First-principles data

* C3H9Br2ITe [C2/c, #15]: DFT (PBEsol) arithmetic mean of the Voigt and Reuss shear moduli 1.53 GPa, VRH-averaged elastic modulus E 4.08 GPa, Poisson's ratio (Voigt–Reuss–Hill average) 0.332, polycrystalline longitudinal elastic wave velocity vl 1.466 km/s, polycrystalline shear wave velocity 0.736 km/s
* Cr3Fe7Ni2Pd2 [P4mm, #99]: SevenNet-0 (machine-learned potential) arithmetic mean of the Voigt and Reuss shear moduli 48.52 GPa, VRH-averaged elastic modulus E 132.6 GPa, single-crystal elastic constant C11 268.5 GPa, single-crystal elastic constant C12 56.87 GPa, single-crystal elastic constant C13 176.8 GPa, single-crystal elastic constant C33 215.3 GPa
* MnRh2Pt6 [C2/m, #12]: SevenNet-0 (machine-learned potential) (remark: not the ground state) arithmetic mean of the Voigt and Reuss shear moduli 45.35 GPa, VRH-averaged elastic modulus E 126.5 GPa, Poisson's ratio (Voigt–Reuss–Hill average) 0.395, polycrystalline longitudinal elastic wave velocity vl 3.846 km/s, polycrystalline shear wave velocity 1.603 km/s, Debye temperature (elastic) 219.1 K
* LiNbO3-type ZnTiO3 [R3c]: rigid-ion Morse (force field) arithmetic mean of the Voigt and Reuss shear moduli 105.3 GPa, VRH-averaged elastic modulus E 269.4 GPa, single-crystal elastic constant C11 355.9 GPa, single-crystal elastic constant C12 132.4 GPa, single-crystal elastic constant C13 122.1 GPa, single-crystal elastic constant C33 359.6 GPa
* Fe2Co2Pd5Au3 [Cm]: EAM (force field) arithmetic mean of the Voigt and Reuss shear moduli 52.03 GPa, VRH-averaged elastic modulus E 142.7 GPa, Poisson's ratio (Voigt–Reuss–Hill average) 0.371, polycrystalline longitudinal elastic wave velocity vl 4.391 km/s, polycrystalline shear wave velocity 1.988 km/s, Debye temperature (elastic) 275.5 K
* W2RuCu [P4/mmm, #123]: PET-OMat-S (machine-learned potential) arithmetic mean of the Voigt and Reuss shear moduli 100.2 GPa, VRH-averaged elastic modulus E 263.9 GPa, single-crystal elastic constant C11 305.8 GPa, single-crystal elastic constant C12 233.8 GPa, single-crystal elastic constant C13 184.2 GPa, single-crystal elastic constant C33 349.5 GPa
* ordered TaW0.5Mo0.5Co4 [P3m1, #156]: SevenNet-l3i5 (machine-learned potential) arithmetic mean of the Voigt and Reuss shear moduli 77.67 GPa, VRH-averaged elastic modulus E 211.4 GPa, single-crystal elastic constant C11 384.4 GPa, single-crystal elastic constant C12 191.1 GPa, single-crystal elastic constant C13 192.7 GPa, single-crystal elastic constant C33 360.0 GPa
* Zr3NbCN2 [Imm2, #44]: PET-OMat-S (machine-learned potential) arithmetic mean of the Voigt and Reuss shear moduli 120.6 GPa, VRH-averaged elastic modulus E 301.7 GPa, Poisson's ratio (Voigt–Reuss–Hill average) 0.251, polycrystalline longitudinal elastic wave velocity vl 7.195 km/s, polycrystalline shear wave velocity 4.146 km/s, Debye temperature (elastic) 572.1 K